Calculated properties

According to HSE06 on r2SCAN geometries, an O atom (bonded to 2 In and 1 Ga; 2.49 Å from the defect) at an O vacancy holding two H (charge +2; as one H on metal and a hydroxyl; the missing O was bonded to 3 In and 1 Zn; nearest metals In at 2.1 Å, In at 2.1 Å, In at 2.6 Å, Zn at 2.7 Å and Ga at 3.2 Å) in a-InGaZnO4 (cooling rate 3 K/ps) (remark: such values missed their lab check; a learned potential made the glass) has an oxygen-17 quadrupolar coupling C_Q of 5.91 MHz.